YCuAsO [P4/nmm] / DFT-r2SCAN / number of electrons in occupied 4d states per Y atom: 1.4 / E$_F$-referenced center of mass of the occupied Y 4d partial DOS: -4.30 eV / number of electrons in occupied 3d states per Cu atom: 9.7 / E$_F$-referenced center of mass of the occupied Cu 3d partial DOS: -3.10 eV / number of electrons in occupied 4s states per As atom: 1.7 / E$_F$-referenced center of mass of the occupied As 4s partial DOS: -11.06 eV
Na$_3$IBr$_2$ [Immm] / r²SCAN+rVV10 / formation energy from the elements: -1.68 eV atom⁻¹
Mo$_4$N$_3$ [Imm2] / DFT-r2SCAN / perceptual lightness L*: 78 / a*: -1 / color parameter b*: 4 / chroma C*: 4
Zr$_2$RhIr [Cmcm] / DFT-r2SCAN / density of states at the Fermi level: 0.37 per eV per atom